[r²SCAN] LaYAl6 (P-6m2): formation energy = -0.46 eV per atom
[r²SCAN] Ti2Pd4Zn3 (C2/m): intraband plasma frequency = 2.71 eV, Fermi-surface rms average of vF = 3.01 ×10⁵ m/s, electrical resistivity times electron MFP = 22.6 ×10⁻¹⁶ Ω m², ħω_p,min = 1.98 eV, maximum plasma frequency = 3.07 eV, ρ × λ (best axis) = 18.1 ×10⁻¹⁶ Ω m²
[r²SCAN] Y3ScO (No. 221): Bader partial charge averaged over Y sites = 0.63 e, Bader partial charge averaged over Sc sites = -0.29 e, Bader partial charge averaged over O sites = -1.59 e
[r²SCAN+rVV10] Hg3Tl2S2 (No. 65): electron effective mass mn* (density of states) = 1.2 m_e, effective density of states in the conduction band at 300 K = 3.2e+19 per cm³, energy offset of the second conduction band from the first = 0.68 eV, hole eff. mass = 0.44 m_e, DOS effective mass m*_DOS (holes) = 1.3 m_e, hole effective density of states (Nv) at 300 K = 3.7e+19 per cm³
[r²SCAN+U] K3CaPu2O9 (No. 8): ⟨V_Bader⟩(K) = 18.4 Å^3, ⟨V_Bader⟩(Ca) = 11.6 Å^3, ⟨V_Bader⟩(Pu) = 13.5 Å^3, ⟨V_Bader⟩(O) = 15.3 Å^3
[r²SCAN] Mg2ScTi3S8 (No. 166): intraband plasma frequency = 0.30 eV, Fermi-surface rms average of vF = 0.80 ×10⁵ m/s, electrical resistivity times electron MFP = 490 ×10⁻¹⁶ Ω m², ħω_p,min = 0.24 eV, maximum plasma frequency = 0.32 eV, ρ × λ (best axis) = 412 ×10⁻¹⁶ Ω m²
[r²SCAN] Ca3NiIn3Si2 (No. 189): σ_abs/V for a small spherical nanoparticle in water at λ = 400–700 nm = 16 μm²/μm³, σ_abs/V for a small spherical nanoparticle in water at λ = 700–1350 nm = 4.1 μm²/μm³
[r²SCAN] Ti11Ni4Ga9 (Cmmm): shortest Ti–Ni distance = 2.47 Å, shortest Ni–Ga distance = 2.56 Å, shortest Ti–Ga distance = 2.73 Å